First-principles data

thermal ALD of TiSi2 on Si-terminated C54-TiSi2(111) from TiCpCl3, then SiHCl3, then H2, doses: 10 Pa for 2 s then 100 Pa for 10 s then 100 Pa for 10 s, with 5 s purges / a mean-field microkinetic model on RPBE//rev-vdW-DF2 (worse than guessing on published processes) (remark: this model missed its lab check; the model has no sink for the precursor's carbon, so any that stays limits growth; saturation is unsure, as dense layers rebuild the surface; no growth of TiSi2; that may be false, as this functional puts deposition too far uphill) / net Si GPC at 100 °C 0.00 atoms/nm² / net Ti GPC at 100 °C 0.00 atoms/nm² / net Si GPC at 200 °C 0.00 atoms/nm² / net Ti GPC at 200 °C 0.00 atoms/nm²